the first transition state in the aqueous cleavage of the Si-O bond of Si(CH3)(OH)2-OSiH3 (a cluster model of a low-k organosilicate) by water, no further explicit waters, etchant at 1 mol/L, associative path; at this point: Si-O forms | B3LYP-D4/C-PCM | Si-O distance (bond to the leaving group): 1.720 Å | magnitude of the imaginary frequency: 127 cm-1 | Si-O distance (forming bond): 2.068 Å | angle between the forming bond and the bond to the leaving group: 78 degrees
second transition state in the aqueous cleavage of the Si-O bond of SiF3-OGa(OH)2(H2O) (a cluster model of a silicate of Ga) by water (helped by H3PO4), 3 further explicit waters, etchant at 1 mol/L, associative path; at this point: 2 H transfers | B3LYP-D4/C-PCM | Si-O distance (bond to the leaving group): 1.671 Å | magnitude of the imaginary frequency: 623 cm-1